Calculated properties

## MgO in Fm-3m, vacancy of Mg next to a vacancy of Mg, charge -2, spin 1, about D2h symmetry, nucleus: Mg with 6 O at 2.01 to 2.16 Å, 2.04 Å from the atom with the most spin, mean of 4 alike
HSE06 hybrid DFT results
e²qQ/h for ²⁵Mg: -2.63 MHz
η<sub>Q</sub>: 0.38
∫(ρ↑ − ρ↓) dV over the atom's Voronoi cell: 0.001 electrons
s-orbital spin population in the atom's PAW sphere: -0.001 electrons
d-orbital spin population in the atom's PAW sphere: 0.001 electrons